Computed values

At the PET-OMAD-S (machine-learned potential) level, Na₂HfMoO₆ (space group R3) shows a lowest ω_opt(Γ) (< 0 if imaginary) of 73.66 cm-1.

According to GGA-PBEsol, Cd₃SSe₂ (space group I4̄m2) has a lowest ω_opt(Γ) (< 0 if imaginary) of 39.68 cm-1.

According to rev-vdW-DF2, BSb (space group P-6m2) has a lowest ω_opt(Γ) (< 0 if imaginary) of -167.3 cm-1.

At the MACE-MPA-0 (machine-learned potential) level, tetragonal LaC₂ (space group I4/mmm) (uniaxial strain ε = +1.6% along [001]) shows a lowest ω_opt(Γ) (< 0 if imaginary) of 258.6 cm-1.